DFT results

r2SCAN meta-GGA gives the Cu(111) / Ir(111) heterojunction, both fcc (listed from the bottom up, coherent, strained by up to 3.8%, close-packed rows parallel) (remark: this method missed its lab check; an idealized interface) a Wad (Ir on Cu) of 3.80 J/m².
DFT (PBEsol) predicts that the fcc Cu(111) / 7 atomic planes of bcc Ta(110) / fcc Cu(111) junction (listed from the bottom up, matched at 14:10:14 surface cells, strained by up to 2.1%, each crystal's close-packed rows turned from the last one's by 9° then 9°, the two leads aligned) (remark: the same calculation in r2SCAN missed its lab check; an idealized interface) has a work of adhesion between the Ta and the upper Cu of 3.61 J/m².
DFT (PBEsol) predicts that the CsCl-type IrAl(110) / 7 atomic planes of N-terminated rock-salt TiN(111) / CsCl-type IrAl(110) junction (listed from the bottom up, matched at 6:10:6 surface cells, strained by up to 1.3%, each crystal's close-packed rows turned from the last one's by 19° then 19°) (remark: the same calculation in r2SCAN missed its lab check; an idealized interface) has a work of adhesion between the TiN and the upper IrAl of 2.42 J/m².
RPBE gives the coincidence interface of Cu(111) with C-terminated 3C-SiC(-1-1-1) (matched at 13:9 surface cells, rotated by 13.9°, SiC strained by -1.4% and -1.4%) (remark: the same calculation in r2SCAN missed its lab check; an idealized interface) a work of adhesion of 2.32 J/m².
RPBE gives the bcc Mo(110) / Zr-terminated P6/mmm Zr4Al3(10-10) junction (listed from the bottom up, matched at 12:3 surface cells, strained by up to 2.9%, close-packed rows parallel) (remark: the same calculation in r2SCAN missed its lab check; an idealized interface) a Wa for Zr₄Al₃ over Mo of 3.31 J/m².
DFT (PBEsol) gives the fcc Cu(111) / D019 Al3Y(0001) junction (listed from the bottom up, matched at 19:3 surface cells, strained by up to 0.5%, each crystal's close-packed rows turned from the last one's by 7°) (remark: the same calculation in r2SCAN missed its lab check; an idealized interface) a Wa for Al₃Y over Cu of 2.74 J/m².
vdW-DF-cx predicts that the hcp Ru(0001) / one sheet of graphene / hcp Ru(0001) junction (listed from the bottom up, matched at 13:16:13 surface cells, strained by up to 0.5%, each crystal's close-packed rows turned from the last one's by 14° then 14°, taking the sheet's zigzag rows) (remark: the same calculation in r2SCAN missed its lab check; an idealized interface; a layer is distorted or partly rebuilt) has a work of adhesion (between the graphene and the upper Ru) of 1.44 J/m².
r2SCAN meta-GGA predicts that the fcc Cu(111)/hcp Ru(0001)/fcc Cu(111) junction with 7 atomic layers of Ru (listed from the bottom up, matched at 13:12:13 surface cells, strained by up to 1.8%, each crystal's close-packed rows turned from the last one's by 16° then 16°, the two leads aligned) (remark: this method missed its lab check; an idealized interface) has a work of adhesion between the Ru and the upper Cu of 3.33 J/m².
r2SCAN meta-GGA gives the coincidence interface of Ir(111) with Ti-terminated TiN(111) (matched at 16:13 surface cells, rotated by 13.9°, TiN strained by 0.8% and 0.8%) (remark: this method missed its lab check; an idealized interface) a work of adhesion of 5.85 J/m².
r2SCAN meta-GGA predicts that the rock-salt TiN(001) / bcc Mo(110) junction (listed from the bottom up, matched at 5:7 surface cells, strained by up to 2.6%, each crystal's close-packed rows turned from the last one's by 9°) (remark: this method missed its lab check; an idealized interface) has a work of adhesion Wad of the TiN (lower)/Mo (upper) interface of 2.66 J/m².
RPBE predicts that the C11b MoSi2(110) / 4 atomic planes of hcp Ti(0001) / C11b MoSi2(110) junction (listed from the bottom up, matched at 3:7:3 surface cells, strained by up to 0.6%, each crystal's close-packed rows turned from the last one's by 19° then 19°) (remark: the same calculation in r2SCAN missed its lab check; an idealized interface) has a Dupré work of adhesion WA between Ti and the MoSi₂ on top of it of 3.55 J/m².
RPBE gives the fcc Ir(111) / CsCl-type RuSi(110) junction (listed from the bottom up, matched at 13:7 surface cells, strained by up to 1%, close-packed rows parallel) (remark: the same calculation in r2SCAN missed its lab check; an idealized interface) a Wa for RuSi over Ir of 3.20 J/m².
DFT (PBEsol) predicts that the fcc Ir(111) / CsCl-type NiAl(110) junction (listed from the bottom up, matched at 13:7 surface cells, strained by up to 1.4%, close-packed rows parallel) (remark: the same calculation in r2SCAN missed its lab check; an idealized interface) has a Wa for NiAl over Ir of 4.44 J/m².
r2SCAN meta-GGA predicts that the coincidence interface of Rh(111) with two sheets of graphene (matched at 13:16 surface cells, rotated by 13.9°, graphene strained by -1.6% and -1.6%) (remark: this method missed its lab check; an idealized interface; its electronic or magnetic state is unsure) has a work of adhesion of 0.12 J/m².
r2SCAN meta-GGA predicts that the fcc Rh(111) / Rh2Si-terminated MnP-type RhSi(101) junction (listed from the bottom up, matched at 12:3 surface cells, strained by up to 2.4%, close-packed rows parallel) (remark: this method missed its lab check; an idealized interface; it has moments that may be an artifact) has a Wa for RhSi over Rh of 3.69 J/m².
RPBE gives the hcp Ru(0001) / L12 Al3Sc(111) junction (listed from the bottom up, matched at 13:3 surface cells, strained by up to 1.3%, each crystal's close-packed rows turned from the last one's by 16°) (remark: the same calculation in r2SCAN missed its lab check; an idealized interface) a Wa for Al₃Sc over Ru of 3.26 J/m².
DFT (PBEsol) predicts that the bcc W(110)/bcc W(110) contact with a bcc Ta(110) interlayer 2 atomic planes thick (listed from the bottom up, strained by up to 2.7%, close-packed rows parallel) (remark: the same calculation in r2SCAN missed its lab check; an idealized interface) has a work of adhesion between the Ta and the upper W of 6.58 J/m².
DFT (PBEsol) predicts that the L12 Al3Sc(111) / 6 atomic planes of rock-salt TiN(001) / L12 Al3Sc(111) junction (listed from the bottom up, matched at 3:10:3 surface cells, strained by up to 2.3%, close-packed rows parallel, the two leads aligned) (remark: the same calculation in r2SCAN missed its lab check; an idealized interface) has a work of adhesion between the TiN and the upper Al₃Sc of 1.38 J/m².
r2SCAN meta-GGA predicts that the fcc Cu(111) / C11b WSi2(110) junction (listed from the bottom up, matched at 3:1 surface cells, strained by up to 1.9%, close-packed rows parallel) (remark: this method missed its lab check; an idealized interface) has a Wa for WSi₂ over Cu of 3.00 J/m².
r2SCAN meta-GGA gives the coherent interface of Rh(111) with Ru(0001) (matched at 1:1 surface cells, rotated by 0°, Ru strained by -0.6% and -0.6%) (remark: this method missed its lab check; an idealized interface) a work of adhesion of 5.10 J/m².
RPBE gives the fcc Rh(111) / Pd3Si-terminated Fe2P-type Pd2Si(0001) junction (listed from the bottom up, matched at 16:3 surface cells, strained by up to 2.1%, each crystal's close-packed rows turned from the last one's by 21°) (remark: the same calculation in r2SCAN missed its lab check; an idealized interface; a lower structure may exist) a Wa for Pd₂Si over Rh of 2.42 J/m².
r2SCAN meta-GGA gives hcp Ru(0001) (bottom) / HfSi(010) in the FeB structure (top) (listed from the bottom up, matched at 12:2 surface cells, strained by up to 1.7%, each crystal's close-packed rows turned from the last one's by 1°) (remark: this method missed its lab check; an idealized interface) a Wa for HfSi over Ru of 3.76 J/m².
RPBE gives the C11b MoSi₂(110)/TaN(111)/C11b MoSi₂(110) junction with 7 atomic layers of Ta-terminated rock-salt TaN (listed from the bottom up, matched at 3:7:3 surface cells, strained by up to 3.3%, each crystal's close-packed rows turned from the last one's by 19° then 19°) (remark: the same calculation in r2SCAN missed its lab check; an idealized interface; a lower structure may exist) a work of adhesion between the TaN and the upper MoSi₂ of 4.15 J/m².
r2SCAN meta-GGA predicts that the coincidence interface of NiAl(110) with two sheets of graphene (matched at 9:20 surface cells, rotated by 30°, graphene strained by 0.8% and -1.2%) (remark: this method missed its lab check; an idealized interface) has a work of adhesion of 0.08 J/m².
RPBE predicts that the fcc Ir(111) / Pd3Si-terminated Fe2P-type Pd2Si(0001) junction (listed from the bottom up, matched at 16:3 surface cells, strained by up to 1.5%, each crystal's close-packed rows turned from the last one's by 21°) (remark: the same calculation in r2SCAN missed its lab check; an idealized interface) has a Wa for Pd₂Si over Ir of 2.47 J/m².
r2SCAN meta-GGA gives the coincidence interface of Cu(111) with Al-terminated α-Al2O3(0001) (matched at 13:4 surface cells, rotated by 13.9°, Al2O3 strained by -4.2% and -4.2%) (remark: this method missed its lab check; an idealized interface; the partner is strained, as a thick film wouldn't be) a work of adhesion of 1.06 J/m² and a work of separation for a clean split at the interface, with no atoms transferred between the faces of 1.70 J/m².
DFT (PBEsol) gives the bcc W(110) / Pd3Si-terminated Fe2P-type Pd2Si(0001) junction (listed from the bottom up, matched at 21:4 surface cells, strained by up to 1.9%, each crystal's close-packed rows turned from the last one's by 14°) (remark: the same calculation in r2SCAN missed its lab check; an idealized interface) a Wa for Pd₂Si over W of 3.94 J/m².
DFT (PBEsol) gives the fcc copper (111) junction with a 2-atomic-plane rock-salt TiN(001) liner (listed from the bottom up, matched at 5:3:5 surface cells, strained by up to 2.3%, each crystal's close-packed rows turned from the last one's by 14° then 14°, the two leads aligned) (remark: the same calculation in r2SCAN missed its lab check; an idealized interface) an interfacial adhesion energy of the top Cu on TiN of 1.62 J/m².
RPBE gives the bcc Mo(110) / 4 atomic planes of hcp Ru(0001) / bcc Mo(110) junction (listed from the bottom up, matched at 14:15:14 surface cells, strained by up to 1.8%, each crystal's close-packed rows turned from the last one's by 11° then 11°) (remark: the same calculation in r2SCAN missed its lab check; an idealized interface) a work of adhesion between the Ru and the upper Mo of 4.23 J/m².
RPBE predicts that the bcc W(110) / 4 atomic planes of bcc Ta(110) / fcc Cu(111) junction (listed from the bottom up, matched at 7:7:9 surface cells, strained by up to 3.8%, each crystal's close-packed rows turned from the last one's by 0° then 6°) (remark: the same calculation in r2SCAN missed its lab check; an idealized interface) has a work of adhesion (between the lower W and the Ta) of 5.64 J/m² and a work of adhesion between the Ta and the upper Cu of 2.90 J/m².
RPBE predicts that the L10 TiAl(101) / 7 atomic planes of Ta-terminated rock-salt TaN(111) / L10 TiAl(101) junction (listed from the bottom up, matched at 8:13:8 surface cells, strained by up to 1.2%, each crystal's close-packed rows turned from the last one's by 14° then 14°, the two leads aligned) (remark: the same calculation in r2SCAN missed its lab check; an idealized interface) has a work of adhesion between the TaN and the upper TiAl of 3.72 J/m².
DFT (PBEsol) predicts that the bcc Mo(110) / FeB-type HfSi(010) junction (listed from the bottom up, matched at 10:2 surface cells, strained by up to 2.8%, each crystal's close-packed rows turned from the last one's by 4°) (remark: the same calculation in r2SCAN missed its lab check; an idealized interface; a lower structure may exist) has a Wa for HfSi over Mo of 3.86 J/m².